Compound & Space group & Case & Method & Remark & Result \\
\hline
a-InGaZnO₄ functionalized with OH at 6.9 groups/nm² & - & C atom (bonded to 3 H and Ga; one of 3 alike) of intact adsorbed GaMe3, 0.86 nm⁻² coverage & r2SCAN ΔSCF on r2SCAN+rVV10 geometries & its lab check passed, but had no case like this; one small patch, and a learned potential made the glass; the surface is metastable, as it has a lower form; at best metastable, as a reacted form is lower & C 1s binding energy (referenced to the vacuum level of the adsorbate-free surface, calibrated to one measured line) 288.22 eV \\
indium-doped Al₀.₇₅Sc₀.₂₅N, rocksalt phase, doping level 2.08% of cation sites & - & fully relaxed Al₃₅Sc₁₂InN₄₈ supercell, one special quasi-random structure & r2SCAN+rVV10 & - & average Bader charge per Al atom 2.53 e; average Bader charge per Sc atom 1.90 e; average Bader charge per In atom 1.69 e; average Bader charge per N atom -2.35 e \\
Ir(111), with a quarter layer of O in fcc hollows (2×2) & - & etch step *Ir + *OH + HCl(g) → *Ir-Cl + H2O(g) (HCl turning OH into H2O; once the site has reacted with 1 HCl), periodic surface cell, 1.02 nm² in area & RPBE//r2SCAN+rVV10 & not checked against measurements & reaction energy from the separated reactants to the separated products -0.91 eV; energy of the separated products relative to the separated reactants, at the most favourable site found -0.90 eV; reaction energy before product desorption, relative to the separated reactants -1.21 eV \\
gaseous CuCl(CNMe) & - & name: chloro(methyl isocyanide)copper & ωB97M-V without VV10//ωB97X-D3(BJ) & not checked against measurements & static electronic polarizability (α_xx + α_yy + α_zz)/3 10.8 Å^3 \\
a-In-Ga-O (cation ratio In:Ga = 1:1) & - & O atom (neighbours Ga at 1.92 Å (which has 4 O), Ga at 2.09 Å (5 O), In at 2.25 Å (6 O), In at 2.28 Å (6 O)), quenched structure 1, no defects, broadening of 1 eV, energy axis shifted so the ZnO peak matches experiment & r2SCAN with a full core hole & such values missed their lab check; a learned potential made the glass & rising-edge energy at 0.25 Mb in the O K-edge absorption spectrum 532.45 eV; center of gravity of the O K-edge absorption from 528 to 548 eV 538.21 eV; O K-edge NEXAFS peak position (1st of 3) 533.9 eV; position of the 2nd of 3 oxygen K-edge absorption peaks 537.4 eV; O K-edge photoabsorption peak location (no. 3 of 3) 539.1 eV \\
In₄AsP₃ & P4̄3m & interstitial Ru atom, alloy with an ordered atomic arrangement & r2SCAN+rVV10 with HSE06 band edges & a lower state may be missing; a further charge may be stable & maximum stable charge state, q_max 2 e; lowest thermodynamically stable charge state 0.00 e \\
gaseous MoH2F2 & - & name: difluorodihydridomolybdenum & B2GP-PLYP-D3(BJ)//ωB97X-D3(BJ) & not checked against measurements; a ground state's spin is unsure & ionization energy without geometry relaxation 9.44 eV; adiabatic ionization energy (rearranged cation) 8.92 eV; vertical electron affinity 0.98 eV; AEA 1.36 eV; vertical photodetachment energy of the anion 2.16 eV \\
quartz (silicon(IV) oxide) & P3₂21 & Na–C complex (Naᵢ–C_O), q = -1 & r²SCAN & - & Q_O (Bader, single atom at r = 4.3 Å from the defect centre) -1.64 e; Q_O (Bader, single atom at r = 4.4 Å from the defect centre) -1.64 e; Q_O (Bader, single atom at r = 4.5 Å from the defect centre) -1.64 e; Q_O (Bader, single atom at r = 5.3 Å from the defect centre) -1.64 e \\
Si(111), with one Cl on each top Si atom & - & etch step (*Si)2SiCl2 → the surface without it + SiCl2(g) (SiCl2 leaving; once the site has reacted with 1 HCl), 1.15 nm² cell & HSE06-D3(BJ)//r2SCAN+rVV10 & r2SCAN+rVV10 missed its lab check on desorption; includes the strain of a crowded layer & energy of reaction with the products at infinite separation 2.41 eV; desorption energy of the volatile product 0.54 eV \\
tetragonal (P42/nmc) HfO2 with Gd on 6.25% of the cation sites and compensating vacancies on 1.56% of the O sites & - & clamped to the polar phase's (001) plane at +2% biaxial strain, in its own lowest orientation, one quasi-random Hf30Gd2O63 cell & LDA & not checked against measurements; the tetragonal cell is distorted, and is tetragonal only on average & smallest of the three pseudocubic lattice parameters 5.027 Å; length of the middle pseudocubic axis 5.095 Å; maximum pseudocubic lattice parameter 5.303 Å \\
reaction Ti(CH3C(CH2)CH3)CpCl2* → TiCpCl2* + CH3C(CH2)CH3* on Al-terminated Al3Ti(110) & - & - & optB88-vdW//rev-vdW-DF2 & this method puts whole depositions too far uphill & surface reaction energy ΔE, each adsorbate in its own cell -0.90 eV \\
tetragonal (P42/nmc) ZrO2 with Lu on 3.12% of the cation sites and Ta on 3.12% of the cation sites & - & stress-free, one quasi-random Zr30LuTaO64 cell & LDA & the same calculation in r2SCAN+rVV10 missed its lab check & energy difference from the polar Pca2_1 phase, E − E(Pca2_1) 11.3 meV per formula unit \\
CH3CH2CH3 adsorbed on Si-terminated IrSi(011) (axes b < a < c) & - & - & detailed balance with unit sticking on optB88-vdW//rev-vdW-DF2 & the same calculation in rev-vdW-DF2 missed its lab check on binding energies & log₁₀ of the desorption rate coefficient in s⁻¹ at 200 °C 10.9; log₁₀ of the desorption rate coefficient in s⁻¹ at 300 °C 11.6; log₁₀ of the desorption rate coefficient in s⁻¹ at 400 °C 12.0 \\
gas-phase dissociative electron attachment e⁻ + SnMe2Br → SnMe2⁻ + Br & - & - & B2GP-PLYP-D3(BJ)//ωB97X-D3(BJ) & not checked against measurements & thermochemical reaction threshold ΔE(0 K) 1.73 eV \\
reaction Ni(CH2CHCH2)Cp(g) + 2 SiH4(g) → NiSi2(s) + CpH(g) + CH3CHCH2(g) + 3 H2(g) & - & - & CCSD(T) with measured sublimation enthalpies and rev-vdW-DF2's formation energy of the solid & - & heat of reaction at 298 K (ΔH) -2.11 eV \\
one Ru atom on free-standing pristine monolayer 1T-HfSe2 & - & - & RPBE on r2SCAN+rVV10 geometries & not checked against measurements; assumes that the spin changes freely & through-plane migration barrier across the sheet from the landing site 1.51 eV \\